Computed values

compound, space group, system, functional, remark, smallest-magnitude principal component of the indium-115 hyperfine interaction [MHz], intermediate-magnitude principal value of the ¹¹⁵In hyperfine tensor [MHz], largest-magnitude principal value of the ¹¹⁵In hyperfine tensor [MHz]
zinc-blende InP, #216, "As-for-In substitution (AsIn), charge +1, spin 1/2, about Td symmetry, nucleus: In with 4 P at 2.55 to 2.61 Å, 2.61 Å from the atom with the most spin, mean of 12 alike", HSE06, the isotropic part lacks core polarization, -7.72, -11.5, -13.4
β-Ga₂O₃, -, "Fe–In complex (FeGa–InGa), charge 0, spin 5/2, on the Ga site with 6 O at a mean 2.00 Å and the Ga site with 6 O at a mean 2.00 Å, about C1 symmetry, nucleus: In with 6 O at 2.08 to 2.19 Å, part of the defect, 3.1 Å from the atom with the most spin", HSE06, the isotropic part lacks core polarization, 5.39, 5.75, 7.39
bixbyite In₂O₃, #206, "Ga–Ga complex (GaIn–GaIn), charge +1, spin 1/2, on the In site with 6 O at a mean 2.18 Å and the In site with 6 O at a mean 2.19 Å, about C1 symmetry, nucleus: In with 6 O at 2.13 to 2.27 Å, 4.78 Å from the atom with the most spin", HSE06, the isotropic part lacks core polarization, -32.6, -37.0, -37.2